bare RuAl(110) surface, surface Ru atom (bonded to 6 Al and 4 Ru, and to 2 C of the adsorbate; 0.2 Å above the adsorbate-free surface's top heavy atom; one of 2 alike) beside intact adsorbed (benzene)(1,3-cyclohexadiene)ruthenium, surface coverage 1.00 nm⁻² by PBEsol ΔSCF on r2SCAN+rVV10 geometries (remark: its lab check passed, but had no case like this; partly dissociated, with a bond stretched by over 18%; at best metastable, as a reacted form is lower) => Ru 3d5/2 relative binding energy (substrate line set to zero) 0.47 eV